Computed values

Br₃ClLi₈O₂ (Amm2, No. 38) | vdW-DF3-opt2 | mixing energy relative to Li₄OBr₂ and Li₄OCl₂ in the I4/mmm structure: 3.564 meV per atom